Relaxed structures from a DFT study of Co on In's site in InAl7N8 (Cm)

They can include metastable forms and reference structures, such as a clean host or a free molecule. Learned potentials proposed many of the starting structures, and made any amorphous part.

A periodic cell (Al28CoIn3N32, charge +2), relaxed in DD-RSH-CAM:
64
Lattice="-5.0701 6.3149 5.4776 5.0701 6.3149 -5.4776 -5.1002 6.3149 -5.4806" pbc="T T T"
Al 0.001 11.082 -8.177
N -0.719 9.514 -7.465
Al -2.605 9.503 -7.325
Al -2.519 12.639 -7.305
N -0.591 12.64 -7.277
Al -2.605 15.776 -7.326
N -3.111 6.324 -5.464
Al -0.056 6.325 -5.457
N 1.895 6.325 -5.459
Al -5.071 9.501 -5.503
N -3.149 9.502 -5.466
In -0.018 9.492 -5.487
N 2.107 9.46 -5.466
In -5.091 12.64 -5.484
N -2.984 12.641 -5.477
Al -5.071 15.779 -5.503
N -3.15 15.778 -5.467
N -0.713 7.788 -4.498
N -5.703 7.926 -4.534
Al -2.585 7.949 -4.506
Al 2.501 7.876 -4.543
N -5.743 10.914 -4.477
Al -2.545 11.083 -4.516
Al -2.545 14.198 -4.515
N -5.743 14.365 -4.477
N -5.703 17.353 -4.534
N -0.661 11.184 -4.424
N -3.179 4.727 -2.706
Al -0.026 4.782 -2.749
N 1.906 4.772 -2.742
Al -5.069 7.883 -2.7
N -3.179 7.923 -2.706
Al -0.026 7.869 -2.749
N 1.906 7.877 -2.741
Al -5.105 11.03 -2.728
Al 0.026 11.021 -2.71
N -3.18 11.054 -2.704
Al -5.105 14.249 -2.729
N -3.18 14.225 -2.704
N -0.707 6.325 -1.96
N -5.789 9.451 -1.987
Al -7.622 12.64 -1.88
N -0.673 12.64 -1.868
Al -2.499 3.162 -1.822
N -0.575 3.185 -1.829
Al -2.588 6.325 -1.819
Al -2.5 9.487 -1.82
N -0.575 9.464 -1.829
N -5.707 12.64 -1.819
Al -2.657 12.639 -1.807
Co -0.007 0.01 -0.006
N -3.133 6.324 0.034
In -5.089 9.472 -0.01
N -2.964 9.504 0.013
Al -5.086 6.325 0.063
Al -2.526 4.73 0.945
Al -2.526 7.919 0.945
Al -2.569 11.088 0.934
Al -7.655 11.014 0.972
N -5.783 11.177 0.98
N -5.731 7.78 1.054
N -3.157 4.749 2.76
Al -5.044 7.944 2.768
N -3.157 7.902 2.76
